Computed values

| crystal | symmetry | case | method | lattice thermal conductivity along the least conductive direction at room temperature (BTE, HSE06) [W/(m·K)] | κ_L,max/κ_L,min at room temperature (HSE06, BTE) | mean relative phonon linewidth at room temperature (BTE, HSE06) [%] | proportion of lattice thermal conductivity due to interband phonon tunnelling at room temperature (Boltzmann transport, HSE06) [%] |
|---|---|---|---|---|---|---|---|
| Sc2GeO5 | No. 15 | temperature: 300 | Boltzmann equation in the hybrid HSE06 | 9.17 | 1.17 | 1.24 | 7.74 |